Computed values

Hf1 O8 Si1 Zr2 (space group I-4) by r2SCAN (remark: doubtful) → conduction-band effective mass 3.01 m_e
Al2 La1 O6 Y1 (space group I-42m) by PBEsol → conduction-band effective mass 0.63 m_e
Ba3 O9 Sn1 Zr2 (space group Cmmm) by r2SCAN (remark: doubtful) → conduction-band effective mass 0.92 m_e
In5ScN6 (space group P31m) by SCAN → conduction-band effective mass 0.14 m_e
In3 N7 Sc4 (space group C2/m), uniaxial [010] strain of -2% by PBE → conduction-band effective mass 0.92 m_e
Al1 Ga1 In2 S1 Se3 (space group P3m1), uniaxial ε_[1-100] = +1.6%, ε_⊥ = 0 by LDA → conduction-band effective mass 0.10 m_e
Bi1 Hf2 K1 O6 (space group Pmm2), uniaxial ε_[100] = +3%, ε_⊥ = 0 by PBE → conduction-band effective mass 1.41 m_e
O6 Pb1 Sr2 Ti1 (space group I4/m) by mBJ → conduction-band effective mass 0.41 m_e
Ba1 Hf2 O6 Sr1 (space group Fm-3m), using the BaSrTi2O6 cell parameters by r2SCAN → conduction-band effective mass 0.43 m_e
ordered Ge0.5Sn0.5O2 (space group P-6m2) by PW91 → conduction-band effective mass 0.24 m_e
C1 Ge2 O6 (space group C2), strained +4.5% in shear between [010] and [100] by r2SCAN → conduction-band effective mass 0.52 m_e
Ge1 Hf1 N8 Si4 (space group Pm) by revPBE → conduction-band effective mass 0.58 m_e